DFT results

reaction Ru(chd)(CO)3* → Ru(CO)3* + chd* on Ru(10-15) precovered with 5.9 CO per nm², 1.69 nm² cell, chd: 1,3-cyclohexadiene by rev-vdW-DF2 (remark: the barrier may be far too high, as the path may not begin at the reactant's lowest pose; DFT didn't follow the whole path) => r(Ru···C) of the scissile bond in the transition structure 3.17 Å, abs(ν$_{imag}$) at the TS, rigid slab 140 cm⁻¹, net Bader charge of the adsorbate at the transition state -1.18 e, zero-point energy correction to the forward activation energy -0.12 eV